CoCuAl2 in Fm-3m / r²SCAN / average DOS within approximately ±0.2 eV of the Fermi level: 0.510 states/eV per atom / Fermi velocity averaged over the Fermi surface: 5.541 10⁵ m/s / arithmetic mean of the Voigt and Reuss shear moduli: 74.93 GPa / VRH-averaged elastic modulus E: 195.2 GPa / C11: 209.9 GPa / C12: 142.8 GPa
WB2 in R-3m / GGA-PBEsol / average DOS within approximately ±0.2 eV of the Fermi level: 0.299 states/eV per atom / isotropically averaged Drude plasma energy: 6.740 eV / in-plane Drude plasma frequency: 6.066 eV / c-axis Drude plasma frequency: 7.917 eV / direction-averaged ρλ: 8.161 10⁻¹⁶ Ω m² / ρλ figure of merit for basal-plane transport: 9.442 10⁻¹⁶ Ω m²
Zr3CN in R3m / GGA-PBEsol / average DOS within approximately ±0.2 eV of the Fermi level: 0.696 states/eV per atom / isotropically averaged Drude plasma energy: 2.977 eV / in-plane Drude plasma frequency: 3.221 eV / c-axis Drude plasma frequency: 2.417 eV / direction-averaged ρλ: 15.33 10⁻¹⁶ Ω m² / ρλ figure of merit for basal-plane transport: 13.57 10⁻¹⁶ Ω m²
Sr2N in R-3m / r²SCAN+SOC / average DOS within approximately ±0.2 eV of the Fermi level: 0.287 states/eV per atom / Fermi velocity averaged over the Fermi surface: 5.191 10⁵ m/s
V3Ge in Pm-3n, lattice fixed to that of V3Sn / GGA-PBE / average DOS within approximately ±0.2 eV of the Fermi level: 1.523 states/eV per atom
AlB2-type YB2 in P6/mmm / r²SCAN / average DOS within approximately ±0.2 eV of the Fermi level: 0.285 states/eV per atom / Fermi velocity averaged over the Fermi surface: 6.529 10⁵ m/s
AgCo2Ge in Fm-3m, lattice fixed to that of LiCo2Ge / GGA-PBEsol / average DOS within approximately ±0.2 eV of the Fermi level: 0.779 states/eV per atom / Fermi velocity averaged over the Fermi surface: 2.555 10⁵ m/s / maximum site-projected spin moment: 0.002 Bohr magnetons
rock-salt SnSb in Fm-3m / GGA-PBEsol / average DOS within approximately ±0.2 eV of the Fermi level: 0.442 states/eV per atom / Fermi velocity averaged over the Fermi surface: 13.60 10⁵ m/s / arithmetic mean of the Voigt and Reuss shear moduli: 28.60 GPa / VRH-averaged elastic modulus E: 73.92 GPa / C11: 142.1 GPa / C12: 17.97 GPa
hexagonal Ag2O, lattice fixed to that of Ag2F / GGA-PBE / average DOS within approximately ±0.2 eV of the Fermi level: 0.866 states/eV per atom / Fermi velocity averaged over the Fermi surface: 2.380 10⁵ m/s
alpha-Zr in P63/mmc / GGA-PBE / average DOS within approximately ±0.2 eV of the Fermi level: 1.015 states/eV per atom / Fermi velocity averaged over the Fermi surface: 2.912 10⁵ m/s / isotropically averaged Drude plasma energy: 3.930 eV / in-plane Drude plasma frequency: 3.776 eV / c-axis Drude plasma frequency: 4.222 eV / direction-averaged ρλ: 13.80 10⁻¹⁶ Ω m²
RuCuAl2 in P4/mmm / PBE+D2 / average DOS within approximately ±0.2 eV of the Fermi level: 0.298 states/eV per atom / Fermi velocity averaged over the Fermi surface: 6.608 10⁵ m/s
HfTiSi2 in P4/mmm / RPBE / average DOS within approximately ±0.2 eV of the Fermi level: 0.267 states/eV per atom / Fermi velocity averaged over the Fermi surface: 3.327 10⁵ m/s
TiTaW2 in P4mm / GGA-PBE / average DOS within approximately ±0.2 eV of the Fermi level: 1.192 states/eV per atom / Fermi velocity averaged over the Fermi surface: 4.135 10⁵ m/s
Ga3N2Sb in I-4m2 / GGA-PBEsol / average DOS within approximately ±0.2 eV of the Fermi level: 0.379 states/eV per atom
TiWRuC in P63mc / GGA-PBE / average DOS within approximately ±0.2 eV of the Fermi level: 0.643 states/eV per atom
LaAg3B2 in P6/mmm / GGA-PBE / average DOS within approximately ±0.2 eV of the Fermi level: 0.510 states/eV per atom